formula & symmetry & case & functional & result \\
\hline
orthorhombic Zr$_{6}$Ta$_{3}$Ir$_{2}$Rh & Cmmm & (100) biaxial strain, ε = +0.75% & SG4 & electronic DOS in a window of about ±0.4 eV centered on the Fermi energy 0.894 states/eV per atom; strain energy 1.530 meV atom⁻¹; average in-plane normal stress (+ tensile, − compressive) 1.765 GPa \\
Mn2FeCo3Si6 & C2/m & - & DFT (PBEsol) & electronic DOS in a window of about ±0.4 eV centered on the Fermi energy 0.502 states/eV per atom; Voigt–Reuss–Hill shear modulus 99.69 GPa; Hill Young's modulus E$_{H}$ 263.5 GPa; maximum phonon frequency at Γ (simulation cell) 410.7 cm^-1; mixing energy relative to MnCoSi$_{2}$ and FeCoSi$_{2}$ in the P4/mmm structure -4.288 meV atom⁻¹; VRH Poisson's ratio 0.321 \\
trigonal Sn$_{2}$GeSi$_{9}$ & P3m1 & uniaxially strained by +1.2% along [0001] & PBEsol+SOC & electronic DOS in a window of about ±0.4 eV centered on the Fermi energy 0.138 states/eV per atom \\
RuPt & Pmma & on the lattice of FePt & DFT (PBEsol) & electronic DOS in a window of about ±0.4 eV centered on the Fermi energy 1.314 states/eV per atom; maximum phonon frequency at Γ (simulation cell) 268.1 cm^-1 \\
monoclinic Nb$_{4}$VCrC$_{2}$N$_{4}$ & Cm & - & AM05 & electronic DOS in a window of about ±0.4 eV centered on the Fermi energy 0.385 states/eV per atom; mixing energy relative to Nb$_{2}$VCN$_{2}$ and Nb$_{2}$CrCN$_{2}$ in the Amm2 structure -7.724 meV atom⁻¹ \\
rhombohedral W$_{3}$Ta & R$\bar{3}$m & lattice fixed to that of W$_{3}$Fe & DFT (PBEsol) & electronic DOS in a window of about ±0.4 eV centered on the Fermi energy 0.362 states/eV per atom; maximum phonon frequency at Γ (simulation cell) 240.7 cm^-1 \\
A15 Mo$_{3}$Ir & - & - & HSE06 hybrid DFT & electronic DOS in a window of about ±0.4 eV centered on the Fermi energy 0.829 states/eV per atom \\
MgLaScCd & Imm2 & - & r2SCAN meta-GGA & electronic DOS in a window of about ±0.4 eV centered on the Fermi energy 1.000 states/eV per atom; maximum phonon frequency at Γ (simulation cell) 214.2 cm^-1 \\